Q: What does r2SCAN+rVV10 give for a freestanding HfO2 membrane with (101) faces and 3 cation layers, derived from the tetragonal P42/nmc polymorph (indexed on a 3.6 × 3.6 × 5.2 Å cell, in-plane lattice relaxed, with areas as cut, bare) (remark: not checked against measurements; the film left that phase as it relaxed, and what it became depends on the search)?
A: The lower principal in-plane strain from the bulk's lattice (positive if tensile) is -5.20 %, the higher principal in-plane strain from the bulk's lattice (positive if tensile) is -3.82 % and the energy gained by relaxing the in-plane lattice is 136.5 meV per cation.